DFT results

## a free-standing (001) film of 6 cation layers cut from polar orthorhombic (Pca21) ZrO2, polar axis c, 1×2 cell, with 2 × (OH⁻ added on the positive face and H⁺ added on the negative face), doped with 1 Al for Zr and 1 F for O per 53 Å² cell, dopants in the outermost cation layer at the polarization's negative face
r2SCAN+rVV10 results
remark: this method missed its lab check; includes a rearrangement of a face with the dopants in the middle
dopant site energy relative to the mid-film position (negative = more stable): -1.194 eV per Al